First-principles data

crystal; case; method; remark; result
amorphous La2O3 on an amorphous SiO2 substrate; "O atom (bonded to 3 La at 2.29 to 2.63 Å; 2.4 Å into the amorphous La2O3 from the interface) in a stack"; HSE06 ΔSCF; "atoms' shifts narrowly missed their lab check; one small model of the interface"; core-level O 1s binding-energy shift (relative to the mean line inside the amorphous La2O3) 0.01 eV
low-density non-crystalline InGaZnO4 (mass density 5.24 g/cm³); "O atom (of a hydroxyl; neighbours Zn at 2.08 Å (which has 4 O), In at 2.21 Å (6 O), In at 2.47 Å (6 O); H at 0.976 Å; 0.98 Å from the defect) at an O vacancy holding two H (charge +2; as one H on metal and a hydroxyl; the missing O was bonded to 1 In, 1 Ga and 1 Zn; nearest metals Ga at 1.6 Å, Zn at 2.0 Å, Zn at 3.0 Å, In at 3.0 Å and In at 3.6 Å)"; LAK ΔSCF on r2SCAN geometries; "a learned potential made the glass; without the cell's charged background, about 0.2 eV higher per unit of positive charge"; core-level O 1s binding-energy shift (relative to its element's mean in the defect-free film) 2.02 eV